First-principles data

an SnS-type monolayer of GeS (at +2% strain along the zigzag axis with the other axis held, in a form with no polar shift, on the polar form's lattice) was studied in DFT-PBEsol (remark: not checked against measurements), where its relative energy E_rel with the polar configuration as reference equals 98.61 meV per 4-atom cell.

a monolayer of SnSe isostructural with SnS (at +2% strain along the zigzag axis with the other axis held, in a form with no polar shift, on the polar form's lattice) was studied in HSE06 on r2SCAN+rVV10 geometries (remark: not checked against measurements), where its relative energy E_rel with the polar configuration as reference equals 73.58 meV per 4-atom cell.

a monolayer of GeSe isostructural with SnS (at -1% biaxial strain, in a form with the polar displacement turned along the zigzag axis, on the polar form's lattice) was studied in DFT (LDA) (remark: not checked against measurements), where its relative energy E_rel with the polar configuration as reference equals 14.21 meV per 4-atom cell.

single-layer SnS with the SnS structure (at +4% biaxial strain, in a form with the polar displacement turned along the zigzag axis, on the polar form's lattice) was studied in DFT-r2SCAN (remark: not checked against measurements), where its relative energy E_rel with the polar configuration as reference equals 314.42 meV per 4-atom cell.